Calculated properties

We ran r2SCAN+SOC on a substitutional zinc impurity at the gold site in AuRhMg<sub>2</sub> [P4/mmm] (site fraction 1/8) and found that its density of states within about 0.4 eV of the Fermi level is 0.291 states/eV per atom.